Task: estimate the PET-MAD-S 1.6 (machine-learned potential) result for Y2NbVO8 (I-4) (remark: doubtful: the cell and its end members may not have kept one structure).
Answer: energy of mixing from YNbO4 and YVO4 in the I41/a structure 5.166 meV/atom